Simulation summary

* amorphous SiO$_{2}$ surface with an OH density of 4.1 nm⁻², (cyclopentadienyl)indium adsorbed, supercell area of 1.45 nm²: rev-vdW-DF2//r²SCAN+rVV10 (remark: not checked against measurements; one patch of a glass that a learned potential made; the reference surface relaxed to a lower form; the slab has a lower form) energy change on adsorption of the intact molecule (negative if bound) -0.80 eV